First-principles data

* Cs2ZnF4 (space group I4/mmm): HSEsol+SOC (remark: doubtful) hole mass (harmonic mean over directions) 4.022 m_e
* MgCdHg2S4 (space group I-42m): DFT (LDA) hole mass (harmonic mean over directions) 0.195 m_e
* NaRbSe (space group P4/nmm): rMS-RPBEl (remark: doubtful) hole mass (harmonic mean over directions) 1.876 m_e
* AgInGa4Te3SSe4 (space group Cm): DFT (r2SCAN) (remark: doubtful) hole mass (harmonic mean over directions) 0.679 m_e
* Sr₃Y₂O₆ (space group I4/mmm, #139): TASK hole mass (harmonic mean over directions) 1.455 m_e
* ordered BeZnSe₀.₅Te₁.₅ (space group Cm, #8): DFT (PBEsol) hole mass (harmonic mean over directions) 0.265 m_e, shear modulus (Hill average) 32.73 GPa, Young's modulus (Hill average) 82.74 GPa, Poisson's ratio (Hill average) 0.264, longitudinal speed of sound in a polycrystal 4.341 km/s
* MgCd2STe2 (space group P3m1): N12 hole mass (harmonic mean over directions) 0.243 m_e, shear modulus (Hill average) 15.74 GPa, Young's modulus (Hill average) 42.02 GPa, elastic constant C11 66.58 GPa, elastic constant C12 30.61 GPa
* BiSbTe₂S (space group P2/m, #10): r²SCAN+D3(BJ) hole mass (harmonic mean over directions) 0.158 m_e, highest zone-centre vibration of the computed cell 212.6 cm⁻¹, energy of mixing from Bi2Te2S and Sb2Te2S in the R-3m structure 2.046 meV/atom
* RaMg₂S₂O (space group Immm, #71): TASK hole mass (harmonic mean over directions) 0.682 m_e
* Na2HfCl4Br2 (space group I4/m): r²SCAN+D3(BJ)-ATM (remark: doubtful) hole mass (harmonic mean over directions) 2.027 m_e
* MgCd2Zn3Se6 (space group Pmm2): DFT (PBEsol) hole mass (harmonic mean over directions) 0.259 m_e, shear modulus (Hill average) 20.39 GPa, Young's modulus (Hill average) 54.66 GPa, Poisson's ratio (Hill average) 0.340, longitudinal speed of sound in a polycrystal 4.053 km/s
* Li2MgCdSb2 (space group P-4m2): DFT (r2SCAN) hole mass (harmonic mean over directions) 0.213 m_e
* TlAlPAs (space group R3m, #160): MS-PBEl (remark: doubtful: the gap is so narrow that the bands may be inverted) hole mass (harmonic mean over directions) 0.059 m_e
* Lu₂C₃N₆ (space group C2/m, #12): DFT (PBEsol) (remark: doubtful) hole mass (harmonic mean over directions) 1.335 m_e
* ordered Mg₀.₂₅Cd₀.₇₅S₀.₅Te₀.₅ (space group Fmm2, #42): DFT (LDA) hole mass (harmonic mean over directions) 0.225 m_e
* Ra2ZrSnO6 (space group Fm-3m): DFT (r2SCAN) (remark: doubtful) hole mass (harmonic mean over directions) 1.324 m_e